First-principles data

When aqueous Si-N acid hydrolysis of Si(NHSiH₃)₂F-NHSiH₃ (SiN cluster model) with H₃O⁺ (3 further explicit waters, etchant at 1 mol/L, associative path) is calculated with PBE0-D3(BJ)/SMD//B3LYP-D4 (remark: this method missed its lab check; the change with temperature is unreliable; ωB97M-V's Si-N barriers are far below those from measured etch rates), the per-bond log10 TST rate (rate in s⁻¹) for 1 M etchant at T = 80 °C is 4.1 and the per-bond log10 TST rate (rate in s⁻¹) for 1 M etchant at T = 160 °C is 4.1.